[r2SCAN+rVV10] BaCu2Te2 (space group Pnma): density = 6.81 g cm⁻³, energy relative to the most stable decomposition products = 16 meV/atom, cohesive energy = 3.97 eV atom⁻¹
[r2SCAN] monoclinic strontium peroxide (space group #15): computed bandgap = 3.6 eV
[r2SCANh] Lu15AgBi16O48 (space group P1): heat of formation = -2.4 eV atom⁻¹
[r2SCAN+rVV10] tetragonal Na₂LiBiO₄ (space group #136): modulus of rigidity (G) = 54 GPa, Young's modulus = 132 GPa
[r2SCAN+U] tetragonal CrNbMo₂O₁₀ (space group #85): computed smallest direct gap = 1.73 eV, computed Eg^SOC = 1.73 eV
[r2SCAN] hexagonal magnesium oxide (space group #194): modulus of rigidity (G) = 97.6 GPa, Young's modulus = 245 GPa; vs experiment: MgO (periclase, Fm-3m): shear modulus 130 GPa (298 K); MgO (rock-salt, Fm-3m): Young's modulus 300 GPa
[r2SCAN] orthorhombic PdZrO₄ (space group #65), neutral O vacancy, O-rich: ΔEf = 2.1 eV
[HSE06] tetragonal LiTlZn₂S₄ (space group #121): computed smallest direct gap = 2.42 eV, computed Eg^SOC = 2.40 eV
[r2SCAN+rVV10] NaIn7Sb7 (space group P3m1): heat of formation = -0.2 eV atom⁻¹
[r2SCAN] spinel CdCr2O4 (space group Fd-3m): density = 5.84 g cm⁻³, energy relative to the most stable decomposition products = -32 meV/atom, cohesive energy = 4.90 eV atom⁻¹; vs experiment: density 5.79 g/cm³ (cubic, 290 K)
[r2SCAN] monoclinic Sc₈ThGe₂S₈ (space group #5): density = 4.30 g cm⁻³, energy relative to the most stable decomposition products = 37 meV/atom, cohesive energy = 5.56 eV atom⁻¹, DOS(EF) = 0.36 per eV per atom
[r2SCAN] monoclinic Cs₅Rb₁₀Cu₁₅SbO₄(AsO₄)₉(001) slab (space group #8) (remark: may be polar): surface energy σ = 0.5 J m-2
[HSE06] tetragonal ordered Cd₀.₅Zn₀.₅S (space group #115): computed smallest direct gap = 2.52 eV, computed Eg^SOC = 2.49 eV, density = 4.45 g cm⁻³, energy relative to the most stable decomposition products = 18 meV/atom
[r2SCAN] orthorhombic Ti₂Si₃S (space group #63): heat of formation = -0.8 eV atom⁻¹
[HSE06] SrHf(BO3)2 (space group R-3): cell volume per atom = 12 Å^3/atom
[r2SCAN] orthorhombic Mn₃Co₂Te (space group #63): cell volume per atom = 15 Å^3/atom
[r2SCAN] TaVO5 (space group Cmcm): heat of formation = -2.8 eV atom⁻¹
[r2SCAN+rVV10] Zr3Ru4Bi (space group R-3m), (0001) surface: surface energy σ = 1.5 J m-2
[r2SCAN] tetragonal Sr₂YSc₂O₆ (space group #139): γ (most stable face and termination) = 0.32 J m-2, Φ (lowest-energy face, lowest-energy termination) = 2.59 eV
[r2SCAN] trigonal BaSr₂Mg₂Cu₂As₂P₂(112̄2) slab (space group #147) (remark: may be polar): surface energy σ = 0.7 J m-2
[r2SCAN] orthorhombic GdScAl₂O₆ (space group #26): density = 5.92 g cm⁻³, energy relative to the most stable decomposition products = 45 meV/atom, cohesive energy = 6.77 eV atom⁻¹
[r2SCAN] orthorhombic TlZnB₅O₁₀ (space group #72): magnetization M = 0.0 μB per atom
[r2SCAN] TiSi2 (space group I41/amd), (105) surface: surface energy σ = 1.7 J m-2
[r2SCAN] rhombohedral TaNb₂AuC₂S (space group #160): modulus of rigidity (G) = 79 GPa, Young's modulus = 208 GPa